Calculated properties

| Crystal | Case | Method | Remark | Result |
|---|---|---|---|---|
| an adlayer of atomic O on Al-terminated NiAl(100) | 1.0 nm² cell | RPBE//rev-vdW-DF2 | not checked against measurements | average formation energy per adsorbate at a coverage of 1.0 nm⁻², relative to gas-phase O₂ -3.84 eV |
| Al(CH₃)-covered Rh(100) | 1.16 nm² surface supercell | optB88-vdW//rev-vdW-DF2 | not checked against measurements; the surface itself rearranges; a forced packing, past saturation | average formation energy per adsorbed species at 13.8 per square nanometre, referred to solid aluminum and the gases CH₄ and H₂ -0.31 eV |
| an adlayer of acac on Ir(100) | 1.86 nm² cell, acac: acetylacetonate | rev-vdW-DF2 | not checked against measurements; at best metastable in rev-vdW-DF2; lies above a mixture of thinner and denser layers in rev-vdW-DF2 | E_f/adsorbate (mean) at 3.8 per nm², gas references CH₄, H₂O and H₂ 4.55 eV |
| CN adsorbed on Al/Ru-terminated RuAl(110) | 1.01 nm² surface supercell | r2SCAN+rVV10//rev-vdW-DF2 | not checked against measurements; the slab's lower magnetic state isn't used | E_f/adsorbate (mean) at 10.9 per nm², gas references CH₄, NH₃ and H₂ 2.75 eV; E_f/adsorbate (mean) at 11.8 per nm², gas references CH₄, NH₃ and H₂ 2.95 eV |
| Al(CH₃)/η2-CuAl(001) (Al/Cu-terminated, b < c < a setting) | 1.23 nm² surface supercell | optB88-vdW//rev-vdW-DF2 | not checked against measurements | average formation energy per adsorbed species at 0.8 per square nanometre, referred to solid aluminum and the gases CH₄ and H₂ 0.12 eV; average formation energy per adsorbed species at 5.7 per square nanometre, referred to solid aluminum and the gases CH₄ and H₂ -0.10 eV; average formation energy per adsorbed species at 8.1 per square nanometre, referred to solid aluminum and the gases CH₄ and H₂ -0.09 eV; average formation energy per adsorbed species at 8.9 per square nanometre, referred to solid aluminum and the gases CH₄ and H₂ 0.11 eV; average formation energy per adsorbed species at 9.7 per square nanometre, referred to solid aluminum and the gases CH₄ and H₂ 0.26 eV; average formation energy per adsorbed species at 10.6 per square nanometre, referred to solid aluminum and the gases CH₄ and H₂ 0.41 eV |
| θ-CuAl₂(101) (Al/Cu termination) with a NH adlayer | 1.41 nm² surface supercell | RPBE//rev-vdW-DF2 | not checked against measurements | mean formation energy per adsorbate at 0.7 per nm², against NH₃(g) and H₂(g) -0.29 eV; mean formation energy per adsorbate at 4.3 per nm², against NH₃(g) and H₂(g) -0.40 eV; mean formation energy per adsorbate at 6.4 per nm², against NH₃(g) and H₂(g) -0.30 eV; mean formation energy per adsorbate at 8.5 per nm², against NH₃(g) and H₂(g) -0.25 eV |
| Al-terminated D023-ZrAl₃(110) slab with adsorbed atomic H | 1.47 nm² surface supercell | r2SCAN+rVV10//rev-vdW-DF2 | not checked against measurements; the surface itself rearranges | average formation energy per adsorbate at a coverage of 23.8 nm⁻², relative to gas-phase H₂ -0.05 eV |
| Al-terminated Ni₂Al₃(101̄1) with an adlayer of C atoms | 1.21 nm² surface supercell | RPBE//rev-vdW-DF2 | not checked against measurements; the surface itself rearranges | mean formation energy per adsorbate at 9.9 per nm², against CH₄(g) and H₂(g) 2.30 eV; mean formation energy per adsorbate at 12.4 per nm², against CH₄(g) and H₂(g) 2.54 eV |